Calculated properties

Ca6SnSiO2 (space group P4/mmm), P4/mmm order with 33% unlike pairs
functional: PET-OMat-S (machine-learned potential)
energy relative to the Fm-3m ordering: -4.105 meV/atom